First-principles data

GGA-PBEsol run on Li3UO4 [P2/c] finished: net spin moment = 0.1 μB/atom
GGA-PBEsol run on CeSi2 [I41/amd], on the lattice of PuSi2 finished: avg. NN distance r_NN = 2.537 Å, average Ce-site bond length (12 nearest neighbors) = 3.030 Å